- MoNi5 [Cmmm]: r²SCAN lattice constant a 3.567 Å, lattice constant b 10.54 Å, lattice constant c 3.576 Å
- strontium orthogermanate (010) surface [Fddd], 13.0 Å film: PBEsol electron affinity 2.62 eV
- WMo3S2Te6 [Cm], neutral Mo vacancy (site 3 of 3), 24-atom cell, from the pure elements: LDA (remark: doubtful: it includes the strain energy of another functional's geometry) defect formation energy 3.10 eV
- FrLiPo [P4/nmm], neutral Fr vacancy, 24-atom cell: r²SCAN mean outward shift of the defect site's first shell of neighbours -0.058 Å, largest shift of a host atom 0.159 Å
- Li2RaGeSe4 [I-42m]: PBEsol lowest optical phonon at the zone centre (negative if imaginary) 52.34 cm⁻¹
- HfTi2SnS8 [C2/m], Sb_S center (next to 1 Hf and 2 Ti), 1 in 32: PBEsol density of states within about 0.4 eV of the Fermi level 0.318 states/eV per atom
- In2Ga2S3Te3, nanosheet: PBEsol (remark: doubtful) ionization energy 4.94 eV
- Ga3PAs2 (100) surface [C2], 11.8 Å film: MS0 electron affinity 4.00 eV
- Ta8Rh, (110)-oriented slab, about 14 Å thick: r²SCAN density of states within about 0.2 eV of the Fermi level 0.916 states/eV per atom
- SnGe2 [I41/amd], In_Sn center, 1 in 10: N12 (remark: doubtful: it includes the strain energy of another functional's geometry) substitution energy 0.52 eV
- Ta4NbW5 [P4/mmm]: r²SCAN density of states within about 0.2 eV of the Fermi level 0.693 states/eV per atom
- double perovskite La2NiRuO6 (010) surface, 11.3 Å film: MACE-MPA-0 (machine-learned potential) surface energy 1.11 J/m2
- Ta3VN4 [P-6m2], neutral vanadium on the Ta site (site 2 of 2), 32-atom cell: HSE06 computed gap between filled and empty levels 0.000 eV
- Ta2CN (110) surface [Cmc21], 8.2 Å film: HSE03 (remark: doubtful: it includes the strain energy of another functional's geometry) surface energy 2.90 J/m2
- YNiO3 [Pnma], (100) surface, 11.0 Å film: HSE06 ionization energy 6.48 eV
- Cu8Sn [I4/mmm]: LDA (remark: doubtful) density of states within about 0.2 eV of the Fermi level 0.269 states/eV per atom